r2SCAN+SOC predicts that CaPb3Cu4As4F4 [I4mm] has a density of states within about 0.4 eV of the Fermi energy of 0.349 states/eV per atom.